Computed values

wurtzite-type AlN with calcium substituted on 8.33% and zirconium on 8.33% of the cation sites ((0001) film, biaxial strain ε = 0%, one Al₄₀Ca₄Zr₄N₄₈ quasirandom cell, no domain walls) was studied in r2SCAN+rVV10, where its frozen-ion piezoelectric stress coefficient e33 equals -0.48 C m⁻², its e33, ionic part equals 2.22 C m⁻² and its clamped-ion elastic constant C33 equals 416 GPa.